First-principles data

FePt4Ni4 (space group I4/mmm), (100) surface, 7.8 Å film
functional: PBEsol
magnetic moment per atom: 0.77 μB/atom

ZnPt4Fe (space group P4/mmm, No. 123), (110) face, 7.7 Å thick
functional: r2SCAN
magnetic moment per atom: 0.68 μB/atom

Ta4WCrZr2C8 (space group P-1, No. 2)
functional: r2SCAN+rVV10
magnetic moment per atom: 0.14 μB/atom

TiWCo5RuAl4 (space group Pmmm)
functional: BEEF-vdW
magnetic moment per atom: 0.23 μB/atom

ZnPt5Mn2 (space group Pbam, No. 55)
functional: SOGGA
magnetic moment per atom: 1.07 μB/atom

V3Cr2Al2 (space group R-3m), (10-11) surface, 14.3 Å film
functional: r2SCAN
remark: doubtful
magnetic moment per atom: 0.35 μB/atom

Fe2RuZr3 (space group P4/mmm, No. 123), (101) face, 12.0 Å thick
functional: r2SCAN
magnetic moment per atom: 0.37 μB/atom

Fe5Co3Pt2 (space group P4/mmm), (110) surface, 7.7 Å film
functional: r2SCAN
magnetic moment per atom: 2.18 μB/atom

Fe2Co2Ni (space group R3m), (11-20) surface, 3.7 Å film
functional: AM05
magnetic moment per atom: 1.98 μB/atom

FeLaO3 (space group R-3c, No. 167)
functional: r2SCAN
magnetic moment per atom: 0.80 μB/atom
observed: FeLaO3 (orthorhombic perovskite, Pnma): saturation moment per atom 0.0088 μB (single crystal, in a saturating field, weak ferromagnetic moment of canted antiferromagnet, bulk)

CuC4N2H4Cl2 (space group C2/m, No. 12), sheet, 3-layer stack
functional: rVV10
magnetic moment per atom: 0.08 μB/atom

L21 AlRh2Mn, (110) face, 6.3 Å thick
functional: r2SCAN
magnetic moment per atom: 1.15 μB/atom